Within harmonic transition-state theory on rev-vdW-DF2, the reaction Rh(MeCp)* + O* → Rh(cyclo[C(CH2)CHCHCHCH])* + OH* on Rh(211) (remark: this method missed its lab check on barriers) is found to have a log10 of the forward rate constant in s⁻¹ at 200 °C, per site at unit coverages of -0.3, a log10 of the forward rate constant in s⁻¹ at 300 °C, per site at unit coverages of 2.0, a log10 of the forward rate constant in s⁻¹ at 400 °C, per site at unit coverages of 3.6 and a log10 kb (s⁻¹ per site, unit coverages) at 300 °C of -1.8.
the gas-phase dissociative ionization e⁻ + Hf(OiPr)3 → Hf(OiPr)2 + OiPr⁺ (rearranged) + 2 e⁻ was studied in ωB97M-V//ωB97X-D3(BJ) (remark: not checked against measurements), where its thermochemical threshold Eth(0 K) equals 10.39 eV.
Within r2SCAN + T-matrix and Boltzmann transport, an antimony atom occupying a carbon lattice site (Sb_C) in 4H-CSi (4H polytype, hexagonal (h) C site, neutral, 1 unpaired electron, 1e20 defects/cm³, averaged over directions) (remark: this method missed its lab check; leaves out scattering by the defect's spin or reorientation) is found to have a suppression of the phonon thermal conductivity at room temperature of 66 % and a thermal resistivity increment ΔW (300 K) of 4.6 m K/kW.
Within r2SCAN on r2SCAN+rVV10 geometries, intact adsorbed BH3 on bare Si(100), with buckled dimers (p(2×2)) (coverage 0.85 per nm²) (remark: partly dissociated, with a bond stretched by over 18%) is found to have a vacuum-level shift upon adsorption (vs. the adsorbate-free surface) of 0.06 eV.
Within GGA-PBEsol, tetragonal (P42/nmc) HfO2 with Sr on 6.25% of the cation sites and compensating vacancies on 3.12% of the O sites, with the dopants filling adjacent cation planes in turn, normal to the polar phase's c axis (stress-free, Hf30Sr2O62 cell) (remark: not checked against measurements; the tetragonal cell is distorted, and is tetragonal only on average) is found to have an average high-frequency dielectric constant ε∞ of 5.03.
Within r2SCAN meta-GGA, an O atom (bonded to 1 In and 2 Ga; 3.15 Å from the defect) at an O vacancy holding one H (charge +1; as H on metal; the missing O was bonded to 2 Ga and 1 Zn; nearest metals Ga at 1.8 Å, Zn at 1.8 Å, Ga at 2.9 Å, Zn at 3.8 Å and Ga at 3.9 Å) in non-crystalline InGaZnO4 (remark: such values missed their lab check; a learned potential made the glass) is found to have an oxygen-17 quadrupolar coupling C_Q of 5.77 MHz and a ηQ of 0.45.
the reaction cyclo[C(C)CCHCHCH]* → CHCHCHC(C)C* on Ni/Si-terminated NiSi(111) was studied in harmonic transition-state theory on r2SCAN+rVV10//rev-vdW-DF2 (remark: the same calculation in rev-vdW-DF2 missed its lab check on barriers; the surface itself rearranges), where its log10 kf(200 °C) in s⁻¹ equals -6.8, its log10 kf(300 °C) in s⁻¹ equals -3.3 and its log10 kf(400 °C) in s⁻¹ equals -0.8.
the gas-phase dissociation GeCpMe3 → GeCpMe2 + CH3 was studied in ωB97M-V//ωB97X-D3(BJ) (remark: not checked against measurements), where its dissociation energy at 0 K equals 3.41 eV.
Within r2SCAN meta-GGA, a Zn atom (bonded to 4 O; 3.48 Å from the defect) at interstitial H (charge -1; as H on metal; nearest metals Zn at 1.7 Å, Zn at 1.7 Å, In at 2.6 Å, Zn at 2.8 Å and Zn at 3.0 Å) in amorphous indium zinc oxide with an atomic In:Zn ratio of 1:3 (remark: not checked against measurements; a learned potential made the glass; usually not the lowest form at this charge; includes a lasting rearrangement of the glass; without the cell's charged background, about 0.2 eV higher per unit of positive charge; with the core hole its sign may differ) is found to have a ΔEB(Zn 1s, initial state) with respect to the pristine-film Zn average of -0.49 eV and a Zn 1s BE shift (initial state only, same atom, defective minus pristine) of 0.01 eV.
Within transition-state theory on r2SCAN+rVV10, isopropoxodimethylaluminium adsorbed on a full inhibitor layer of (dimethylamino)trimethylsilane (bound by SiMe3(NMe2) + H* → SiC3H9* + C2H7N; 2.7 per nm²) on amorphous Al2O3 with 7.2 OH per nm² (1.11 nm² cell) (remark: not checked against measurements; one patch of a glass that a learned potential made; the slab has a lower form; with estimated vibrations) is found to have an Arrhenius desorption activation energy of the intact molecule at 250 °C of 1.25 eV, a log10 of the frequency factor for molecular desorption in s⁻¹ at 250 °C of 23.1, a log10[k_des,mol (s⁻¹)] at 150 °C of 8.2, a log10[k_des,mol (s⁻¹)] at 250 °C of 11.0 and a log10[k_des,mol (s⁻¹)] at 350 °C of 13.0.
polar Pca2₁ HfO2 containing Sr on 3.12% of cation sites together with compensating O-site vacancies on 1.56% of O sites (clamped to the polar phase's (111) plane at -1% biaxial strain, in its own lowest orientation, one quasi-random Hf31SrO63 cell) was studied in DFT-LDA (remark: not checked against measurements), where its short lattice constant of the pseudocubic cell equals 4.965 Å, its intermediate pseudocubic lattice constant equals 5.002 Å and its length of the longest pseudocubic cell edge equals 5.171 Å.
Mg-doped layered hexagonal ZnO (33.3% of cation sites, layers held flat) (clamped to the wurtzite phase's (0001) plane at -1% biaxial strain, one quasi-random Zn32Mg16O48 cell) was studied in HSE06 on r2SCAN+rVV10 geometries (remark: not checked against measurements), where its VBM relative to the wurtzite film's VBM (anion-aligned) equals 0.06 eV and its CBM relative to the wurtzite film's CBM (anion-aligned) equals 0.50 eV.
RuCp2 adsorbed on amorphous SiO2 with 4.1 Si-CH3 per nm² (coverage 0.69 per nm², intact) was studied in HSE06-D3//r2SCAN+rVV10 (remark: not checked against measurements; one small patch, and a learned potential made the glass), where its adsorption energy, negative when adsorption is favourable equals -0.59 eV.
The chlorine-nitrogen pair (Cl_O–N_O) in monoclinic Ga2O3 (charge 0, on the O site with 3 Ga at 1.84 to 1.94 Å and the O site with 4 Ga at 1.87 to 2.07 Å, atom: Cl with 3 Ga at 2.23 to 2.44 Å and 2 O at 2.82 Å, part of the defect) was studied in HSE06 ΔSCF on r2SCAN geometries (remark: such values missed their lab check, which had only other elements), where its Cl 2p XPS chemical shift vs. Cl on the O site (q = +1) equals -0.63 eV.
Within r2SCAN+rVV10, the 180° domain wall parallel to (10-10) in Zn0.750Ca0.250O (wurtzite, P6_3mc) (the zigzag inversion boundary IDB*, one random arrangement of 216 sites) is found to have an average zinc bond length within a domain of 1.982 Å, an average calcium bond length within a domain of 2.258 Å, a mean bond length dav of Zn in the domain-wall layer of 1.979 Å and a mean bond length dav of Ca in the domain-wall layer of 2.260 Å.
Within PBEsol ΔSCF on r2SCAN+rVV10 geometries, a C atom (in C5H15N2Si; bonded to 3 H and N; C-N 1.47 Å; one of 2 alike) of reacted SiMe2(NMe2)2 (split into C5H15N2Si (on Mo) and CH3 (on Mo)) on clean (110) surface of molybdenum (coverage 0.89 per nm²) (remark: its lab check passed, but had no case like this; other products may be lower) is found to have a BE(C 1s) relative to the Fermi edge with single-line experimental calibration of 285.63 eV.